Simulation summary

Task: estimate the optB88-vdW on rev-vdW-DF2 geometries result for an ordered monolayer of the phosphonic acid C12H27O3P (R-PO(OH)2 → RPO3H* + ½ H2, R = dodecyl) on bare Cu(110) (3.72 molecules per nm², 1 per cell) (remark: not checked against measurements; a thicker slab binds a little more weakly).
Answer: reaction energy per molecule (from the uncoated surface and the gas, negative if favourable) -3.34 eV

Task: estimate the r2SCAN+rVV10 on rev-vdW-DF2 geometries result for an ordered monolayer of the carboxylic acid C12H25NO2 (R-COOH → RCOO* + ½ H2, R = 11-aminoundecyl) on bare Ag(111) surface (coverage 4.63 molecules nm⁻², 1 per surface cell) (remark: not checked against measurements).
Answer: reaction energy per molecule (from the uncoated surface and the gas, negative if favourable) -1.42 eV and work function of the uncoated surface 4.53 eV

Task: estimate the BEEF-vdW on rev-vdW-DF2 geometries result for an ordered monolayer of the carboxylic acid C9H18O2 (R-COOH → RCOO* + H*, R = octyl, H* on a surface anion) on bare tetragonal SrTiO3(001), TiO2-ended (coverage 3.3 molecules nm⁻², 1 per surface cell) (remark: not checked against measurements).
Answer: reaction energy per molecule (from the uncoated surface and the gas, negative if favourable) -2.39 eV

Q: What does optB88-vdW on rev-vdW-DF2 geometries give for an ordered monolayer of the thiol C6H5F9S (R-SH → RS* + ½ H2, R = 1H,1H,2H,2H-perfluorohexyl) on clean RuAl(110) (coverage 2.28 molecules nm⁻², 2 per surface cell) (remark: not checked against measurements; r2SCAN+rVV10's magnetism here may be an artefact)?
A: The reaction energy per molecule (from the uncoated surface and the gas, negative if favourable) is -2.68 eV.

Q: What does rev-vdW-DF2 give for an ordered monolayer of the alkyne C12H5F17 (R-C≡CH → RCC* + ½ H2, R = 1H,1H,2H,2H-perfluorodecyl) on bare Au(111) surface (coverage 2.29 molecules nm⁻², 1 per surface cell) (remark: not checked against measurements; without the herringbone reconstruction)?
A: The reaction energy per molecule (from the uncoated surface and the gas, negative if favourable) is -0.52 eV, the reaction energy per area (from the uncoated surface and the gas, negative if favourable) is -1.2 eV/nm² and the work function of the uncoated surface is 5.48 eV.

Q: What does r2SCAN+rVV10 on rev-vdW-DF2 geometries give for an ordered monolayer of the silanetriol C12H28O3Si (O-H* + R-Si(OH)3 → O-Si(OH)2R* + H2O, R = dodecyl) on Si(111), with one OH on each top Si atom (coverage 3.91 molecules nm⁻², 2 per surface cell) (remark: not checked against measurements; the silanes aren't cross-linked)?
A: The reaction energy per molecule (from the uncoated surface and the gas, negative if favourable) is -1.77 eV.

Q: What does rev-vdW-DF2 give for an ordered monolayer of the phosphonic acid C8H19O3P (R-PO(OH)2 → RPO3H* + H*, R = octyl, H* on a surface anion) on bare hexagonal La2O3(0001) (4.99 molecules per nm², 2 per cell) (remark: not checked against measurements; protons moved, so the layer isn't quite the equation's product; includes a rearrangement of the surface)?
A: The reaction energy per molecule (from the uncoated surface and the gas, negative if favourable) is -2.99 eV and the reaction energy per area (from the uncoated surface and the gas, negative if favourable) is -14.9 eV/nm².

Task: estimate the BEEF-vdW on rev-vdW-DF2 geometries result for an ordered monolayer of the phosphonic acid C4H11O3P (R-PO(OH)2 → RPO3H* + ½ H2, R = butyl) on bare Al(111) surface (coverage 4.84 molecules nm⁻², 1 per surface cell) (remark: not checked against measurements; a thicker slab binds a little more weakly).
Answer: reaction energy per molecule (from the uncoated surface and the gas, negative if favourable) -2.28 eV